First-principles data

C on O's site in a stack of amorphous SiO2 between Ru(0001) electrodes with 1.1 more O per nm², 1.1 Å from the electrode's outer plane at interface 1, at a site bonded to 1 Ru + 1 Si, 10.5×10¹³ per cm² by DFT-r2SCAN (remark: one site in one model; the defect moves or rebonds away from this site) → Bader electrons gained by the electrode from the defect -0.04, closest-neighbor bond length of the C atom, to Si 1.84 angstrom, QTAIM atomic charge of C -1.32 e